Task: estimate the r²SCAN+rVV10 result for a 6-atom Mn cluster on Pt(111) (lowest form found, unreacted with the surface) (remark: this method missed its lab check; the program warned about an electronic state).
Answer: binding energy per atom against isolated adatoms (positive if bound) -0.11 eV, energy to detach one atom as an isolated adatom -0.15 eV, binding energy per atom against free atoms (positive if bound) 4.16 eV, energy to split into adsorbed clusters of 4 and 2 atoms -0.07 eV and energy to split into adsorbed clusters of 3 and 3 atoms -0.26 eV

Q: What does optB86b-vdW on r²SCAN geometries give for a Ta$_{i}$ center in Ni$_3$Si (Pm$\bar{3}$m) (remark: not checked against measurements; a lower, disordered structure isn't counted; it pushes an atom of Ni off its site)?
A: The solution energy (against bulk Ta) is 3.66 eV.

Q: What does PBEsol on r²SCAN+rVV10 geometries give for a shorted capacitor of wurtzite Ga0.67Sc0.33N (0001) between Ti-ended TiC(111) electrodes (8 cation planes thick, ordered alloy with zigzag chains of the rarer cation, rock-salt TiC strained to fit the film, single domain) (remark: not checked against measurements; the electrode is strained by up to 6.3%; an interface reacted; rough, as the potential in the film isn't linear)?
A: The out-of-plane electric field in the film (negative if it opposes the polarization) is -2.5 MV/cm.

Task: estimate the HISS result for a nearest-neighbor v$_{O}$–v$_{O}$ pair in alpha-quartz SiO$_2$ (P3$_2$21) (total magnetization (μB): 1 for q = +1, 0 for q = 0, metastable minimum for q = +1) (remark: one charge is never the lowest (negative U); the carrier changes its orbital on the way; such barriers missed their lab check, and real ones can be far lower).
Answer: Marcus capture barrier (hole capture at charge 0) 0.00 eV